harmonic transition-state theory on optB88-vdW//rev-vdW-DF2 predicts that the MoCl dissociation step (MoCl(a) → Mo(a) + Cl(a)) on Mo(321) with an existing silicon adlayer of 16.2 atoms/nm² (1.11 nm² cell) (remark: the same calculation in rev-vdW-DF2 missed its lab check on clean surfaces' barriers; the surface itself rearranges; the layer rearranges into a higher form than its reference, and a lower one may exist) has a log10 of the reverse rate coefficient in s⁻¹ per surface site at 300 °C, for unit coverages of the reacting species of 9.1.